DFT results

orthorhombic Zn4LaCe (space group Imm2, #44), (001) plane strained biaxially by -1.5% by DFT-PBEsol -> a-axis lattice constant 4.481 Å, lattice constant b 7.217 Å, c lattice constant 7.544 Å, density ρ 7.358 g/cm^3, mean NN distance 2.738 Å, minimum first-shell coordination distance d_min of La 3.069 Å
tetragonal PbAl2SrO6 (space group P4/mmm, #123), at 16 GPa by DFT-PBEsol -> a-axis lattice constant 3.680 Å, c lattice constant 7.284 Å, density ρ 7.487 g/cm^3, mean NN distance 1.978 Å, minimum first-shell coordination distance d_min of Pb 2.533 Å, maximum first-shell Pb–neighbour separation r_max 2.602 Å